[PET-OMat-S (machine-learned potential)] Pd5CoSi2Ge (space group Amm2): ΔHf = -0.55 eV per atom
[r²SCAN] Li2HgBi (space group F-43m): ΔHf = -0.24 eV per atom
[LAK] ZnPbSi (space group P63/mmc, no. 194) (remark: doubtful: it includes the strain energy of another functional's geometry): ΔHf = 0.73 eV per atom
[SevenNet-0 (machine-learned potential)] Ni4MnAl3 (space group Im-3m, no. 229): ΔHf = -0.49 eV per atom